Simulation summary

InGa$_{5}$N$_{6}$ (P3m1), mercury at the gallium position (site 1 of 5), 1 out of 15 | GGA-PBEsol (remark: doubtful) | cell spin magnetic moment 0.249 Bohr magnetons | largest local magnetic moment (spin contribution) 0.032 Bohr magnetons
InTeI, ultrathin sheet | r²SCAN | electron affinity 4.09 eV
Ca$_{2}$Ir$_{2}$SO$_{5}$ (Cm) | SevenNet-l3i5 (machine-learned potential) | K$_{0}$ 124 GPa
Ni$_{3}$Ga$_{2}$Sb$_{2}$ (C2/m) | MACE-MPA-0 (machine-learned potential) | softest optical mode frequency at q = 0 (negative if unstable) 71.50 cm^-1
Y$_{2}$InCu (P4/mmm), neutral copper-site vacancy, 32-atom simulation cell, with respect to the elemental phases | GGA-PBEsol | energy of formation 0.79 eV
CoNi$_{2}$ (P$\bar{3}$m1), (0001)-oriented surface, 12.0-Å-thick slab | GGA-PBEsol | average nearest-neighbor distance 2.426 Å | slab thickness between the outermost nuclei 9.940 Å | shortest interatomic distance 2.417 Å
thortveitite-type Y$_{2}$Si$_{2}$O$_{7}$ | HSE | calculated E$_{gap}$ 6.66 eV
LaS (I4/mmm) | r2SCAN+D3(BJ)-ATM | electronic DOS in a window of about ±0.4 eV centered on the Fermi energy 0.497 states/eV per atom | highest Gamma-point phonon wavenumber of the calculated cell 264.1 cm^-1
BiSbTe$_{3}$ (R3m), germanium at the antimony position, 1 out of 7 | PBE+D3(BJ) | unit-cell edge length a 4.301 Å | c-axis length 30.18 Å | mean dopant–neighbour distance over the 6 closest atoms 3.062 Å | relative change in volume per atom -0.748 %
Cu (Fm-3m), (001) surface, 3.6 Å film | EAM (force field) | surface energy 1.35 J/m^2 [measured: Cu (Fm-3m): mean surface energy = 1.73 J/m² (at high temperature, zero creep)]
Ge$_{2}$Si (Cm), neutral silicon on the germanium site (next to 4 Ge), 30-site supercell | GFN1-xTB (tight binding) | calculated largest energy gap near the Fermi level 0.329 eV | calculated occupied-unoccupied gap 0.329 eV
Mn (Fm$\bar{3}$m), neutral vacancy, 27-site supercell | GGA-PBE (remark: doubtful) | mean radial displacement of the defect's first coordination shell (positive outward) 0.008 Å | largest displacement of a host atom 0.014 Å